crystal & space group & theory & modulus of rigidity [GPa] & Young's modulus [GPa] \\
\hline
Li4PtAg4Sn3 & P3m1 & r²SCAN & 23 & 63 \\
NiPdAl3 & P3m1 & r²SCAN & 84 & 210 \\